First-principles data

## AgGeTaO5 (space group C2/c), neutral H interstitial, 32-atom cell, from the pure elements
DFT-HSE06 results
remark: doubtful: it includes the strain energy of another functional's geometry
defect formation energy: 1.82 eV

## SrPb2O2Cl2 (space group C2/m), sheet, 1 layer
rVV10 results
cleavage energy: 0.39 J/m^2

## MgMnRhPt, (110) film, ca. 9 Å thick
HISS results
net magnetization: 1.27 Bohr magnetons per atom

## MgMnVP2O8F2 (space group P-1), neutral F vacancy, 30-atom cell, from the pure elements
r²SCAN+rVV10 results
defect formation energy: 4.96 eV